Calculated properties

Crystal & Case & Method & Remark & Minimum eigenvalue of the elastic dipole tensor P(q = +1), electron chemical potential at the VBM (positive for a defect that expands the host) [eV] & Median eigenvalue of P$_{ij}$ for q = +1 and E$_F$ = E$_v$ (positive = lattice expansion) [eV] & Largest principal elastic dipole component, q = +1, Fermi level referenced to and set at the VBM (positive sign for lattice dilation) [eV] \\
\hline
4H-silicon carbide & vanadium on the silicon site adjacent to arsenic on the silicon site, in its lowest form at each charge & HSE06 hybrid DFT & not checked against measurements & 2.9 & 9.7 & 11.6 \\